First-principles data

Mg2In5Ga2 (space group P-1)
functional: r2SCAN
In 5s PDOS per atom integrated over occupied states: 1.3
E_F-referenced center of mass of the occupied In 5s partial DOS: -5.04 eV
In 5p PDOS per atom integrated over occupied states: 2.0
E_F-referenced center of mass of the occupied In 5p partial DOS: -3.42 eV
Ga 4s PDOS per atom integrated over occupied states: 1.3
E_F-referenced center of mass of the occupied Ga 4s partial DOS: -5.98 eV

AgCuCa2 (space group Amm2, #38)
functional: r2SCAN
formation energy: -0.19 eV/atom

Ti5InS8 (space group C2/m, #12)
functional: r2SCAN
volume dependence of the magnetic moment, ∂ln m/∂ln V: 4.09
B: 63.2 GPa

SnRuHf (space group Pnma, #62)
functional: r2SCAN
interband part of Im ε(ω) at a photon energy of 0.5 eV: 29
interband part of Im ε(ω) at a photon energy of 0.75 eV: 26
interband part of Im ε(ω) at a photon energy of 1 eV: 28
interband part of Im ε(ω) at a photon energy of 1.25 eV: 31
interband part of Im ε(ω) at a photon energy of 1.5 eV: 26
interband part of Im ε(ω) at a photon energy of 2 eV: 22

BaMn2O8 (space group Fddd, #70)
functional: r2SCAN
elastic constant C44: 11.4 GPa
elastic constant C55: 32.9 GPa
elastic constant C66: 20.8 GPa

La5IrAu2 (space group Pbam)
functional: r2SCAN
L*: 82
redness (a*): -4
b*: 18
CIE 1976 a,b chroma: 18

Nb4MoMn (space group P4/mmm)
functional: r2SCAN
interband part of Im ε(ω) at a photon energy of 3 eV: 22
interband part of Im ε(ω) at a photon energy of 5 eV: 16

Zn2Ir2RhMgY3 (space group Amm2, #38)
functional: r2SCAN
plasma frequency: 3.66 eV
rms band velocity at the Fermi level: 4.54 ×10⁵ m/s
ρλ: 18.3 ×10⁻¹⁶ Ω m²
ω_p,min: 3.35 eV
maximum plasma frequency: 3.95 eV
product of resistivity and electron mean free path along the most favourable axis: 14.4 ×10⁻¹⁶ Ω m²

BaPtAs2O8 (space group C2/m, #12)
functional: r2SCAN
average QTAIM charge of Ba: 1.72 e
average QTAIM charge of Pt: 1.77 e
average QTAIM charge of As: 2.79 e
average QTAIM charge of O: -1.13 e

C4H16Cd2O15S (space group C2/c, #15)
functional: HSE06
calculated E_g: 6.45 eV

Ni4La2SbAs3 (space group P-4m2, #115)
functional: r2SCAN
D(E_F) with spin-orbit interaction: 0.44 per eV per atom

In9YCa2 (space group P4/mmm, #123)
functional: r2SCAN
Bader volume averaged over Ca sites: 14.4 Å3
Bader volume averaged over Y sites: 17.6 Å3
Bader volume averaged over In sites: 28.5 Å3

YCrF6 (space group C2/m)
functional: r2SCAN+U+rVV10
E_above_hull: 117 meV per atom
crystallographic density D_x: 4.16 g cm⁻³

DyTbNa2Te4 (space group P2/m, #10)
functional: r2SCAN+rVV10 shifted to the HSE06 gap
static refractive index n(0): 2.63
ε_∞: 6.92
refractive index n (λ = 589 nm): 2.98
Δn (long-wavelength limit): 0.177
589 nm birefringence: 0.327
photon energy at which the direct absorption coefficient reaches 1 μm⁻¹: 2.83 eV

LaGaTe2 (space group R-3m)
functional: r2SCAN+rVV10 shifted to the HSE06 gap
calculated absorption onset energy minus bandgap: 1.19 eV
photon energy at which the direct absorption coefficient reaches 10 μm⁻¹: 2.41 eV
direct optical absorption coefficient α at λ = 589 nm: 3.7 per μm
ideal PCE at 0.5 μm absorber thickness (direct transitions only): 6.3 %

TeOF2 (space group Pnna, #52)
functional: r2SCAN+rVV10 shifted to the HSE06 gap
static refractive index n(0): 1.75
ε_∞: 3.07
refractive index n (λ = 589 nm): 1.79
Δn (long-wavelength limit): 0.089
589 nm birefringence: 0.102
Abbe coefficient: 28